{"compound": "NaAuRe2O8", "space_group": "I-4", "method": "PBE+U", "remark": "doubtful", "hole effective mass (harmonic mean over directions) [m0]": 3.191}